DFT results

DFT-r2SCAN run on TaNb3Mo3Pt (Pmmm) finished: density = 11.74 g/cm³, mean distance to the nearest neighbour = 2.747 Å, lattice constant a = 3.258 Å, lattice constant b = 4.550 Å, lattice constant c = 8.995 Å, mean distance from Nb to its 8 nearest neighbours = 2.780 Å
CHGNet 0.3.0 (machine-learned potential) run on ordered Ga0.75Al0.25N (I-42m), ε_[001] = -3%, uniaxial finished: energy relative to the unstrained cell = 2.802 meV/atom, uniaxial stress, positive in tension = -2.412 GPa
r2SCAN+rVV10 run on Pd2CuAl (P4/mmm) finished: density of states within about 0.2 eV of the Fermi level = 0.188 states/eV per atom, mean Fermi velocity = 7.376 10⁵ m/s, Drude plasma energy (mean over directions) = 4.950 eV, Drude plasma energy (in the basal plane) = 4.314 eV, Drude plasma energy (along c) = 6.024 eV, resistivity times mean free path, ρλ (mean over directions) = 17.41 10⁻¹⁶ Ω m²
DFT-HSE06 run on GeSbAs2 (Cm) finished: density of states within about 0.2 eV of the Fermi level = 0.323 states/eV per atom, mean Fermi velocity = 9.613 10⁵ m/s
r2SCAN+rVV10 run on In2Al2Te3S3 (Cm) finished: mean electron effective mass = 0.59 m_e
rSCAN run on V2MoRu (Fm-3m), constrained to the Nb2MoRu lattice finished: density of states within about 0.2 eV of the Fermi level = 0.587 states/eV per atom
DFT-HSE06 run on YGe3 (Cmcm), +1% uniaxial strain along [010] finished: volume = 20.6 Å³/atom
DFT-HSE06 run on RhPt5 (C2/m), ε_[100] = +2.4%, uniaxial (remark: without LO-TO splitting) finished: highest zone-center phonon frequency = 206 cm-1
DFT-PBEsol run on ordered InAs0.8Sb0.2 (R3m), uniaxial [11-20] strain of +1.5%, laterally clamped finished: lowest optical phonon at the zone centre (negative if imaginary) = 27.18 cm⁻¹
r2SCAN+rVV10 run on YRh2Sn (I4/mmm) finished: density of states within about 0.2 eV of the Fermi level = 0.363 states/eV per atom, mean Fermi velocity = 5.826 10⁵ m/s
DFT-HSE06 run on SrZn2F6 (P-31m), -1% uniaxial strain along [1-100] finished: theoretical smallest direct gap = 7.348 eV
r2SCAN+rVV10 run on Hf2Mo (I4/mmm) finished: volume = 19.6 Å³/atom